Calculated properties

Q: What does r2SCAN+rVV10 give for an O atom (bonded to 2 Si of the surface; one of 3 alike) of reacted O3 (split into 3 × O (on Si)) on adsorbate-free (100) surface of Si<sub>0.5</sub>Ge<sub>0.5</sub> with p(2×2)-ordered tilted dimers (coverage 0.82 per nm²) (remark: one random arrangement of the alloy; other products may be lower)?
A: The shortest adsorbate–surface O–Si distance is 1.62 angstrom, the O-Si bond length to surface (max) is 1.64 angstrom and the vertical offset Δz from the highest non-H atom of the pre-adsorption surface is -3.3 angstrom.